Simulation summary

crystal & system & theory & remark & result \\
\hline
the product complex of the gas-phase ligand exchange MoF5 + Al(CH3)3 → Mo(CH3)F4 + Al(CH3)2F & doublet & ωB97X-V & - & r(F–Al) for the extra bond linking the two reactants 1.88 Å; Mayer bond order for the additional inter-reactant F-Al bond 0.47; net charge of the first reactant fragment from Hirshfeld population analysis -0.07 e; net unpaired spin population on the atoms from the first reactant 0.95 \\
Mo(HN(CH3)2)(N(CH3)2)(NH2) adsorbed on Mo/N-terminated β-Mo2N(001) & - & optB88-vdW//rev-vdW-DF2 & the same calculation in rev-vdW-DF2 missed its lab check & formation energy relative to Mo(s), CH$_{4}$(g), NH$_{3}$(g) and H$_{2}$(g) 0.64 eV \\
clean (0001) surface of cobalt & reaction Zr(NMe2)4 → Zr(NMe2)3* + NMe2* (Zr(NMe2)4 = tetrakis(dimethylamido)zirconium), cell footprint 0.84 nm² & RPBE//r2SCAN+rVV10 & r2SCAN+rVV10 missed its lab check on barriers; crowded by its periodic images & energy barrier with respect to the adsorbed state 0.52 eV; apparent barrier (transition state vs. separated reactants) 1.27 eV \\
hydroxylated α-cristobalite SiO$_{2}$(101) with 4.9 single silanols per nm² & reaction O-H* + PO(OMe)3 → O-PO(OMe)2* + MeOH (first ligand exchange), cell cross-section 1.63 nm² parallel to the surface & HSE06-D3(BJ)//r2SCAN+rVV10 & r2SCAN+rVV10 missed its lab check on barriers & activation energy with respect to the adsorbed reactant 2.00 eV; apparent activation energy (TS relative to the separated reactants) 0.77 eV; reverse activation energy from the adsorbed products 1.92 eV \\